First-principles data

| crystal | symmetry | theory | ΔEf [eV/atom] |
|---|---|---|---|
| TiNbSn2 | Pm | r²SCAN | -0.24 |